Computed values

When a Ga atom (neighbours O at 1.89, 1.90, 1.98 and 2.08 Å; H at 1.69 Å; nearest metal Ga at 3.09 Å; 1.69 Å from the defect) at an O vacancy holding two H (charge +2; as one H on metal and a hydroxyl; the missing O was bonded to 1 In and 2 Ga; nearest metals Ga at 1.9 Å, Ga at 2.1 Å, In at 2.3 Å, Zn at 2.9 Å and Zn at 3.1 Å) in InGaZnO<sub>4</sub> with an amorphous structure is calculated with HSE06 on r2SCAN geometries (remark: such values missed their lab check; a learned potential made the glass; includes a lasting rearrangement of the glass), the nuclear quadrupole coupling constant C_Q of ⁷¹Ga is 23.7 MHz and the quadrupolar asymmetry parameter η<sub>Q</sub> is 0.54.